Computed values

We ran r2SCAN0 on monoclinic MoO2 in P21/c (no spin) and found that its formation energy is -2.02 eV per atom. As measured, MoO2 (P21/c) has a formation enthalpy of -588.9 kJ/mol (298 K).
We ran r2SCAN on SrHfP<sub>2</sub>O<sub>8</sub> in C2/m and found that its formation energy is -3.08 eV per atom.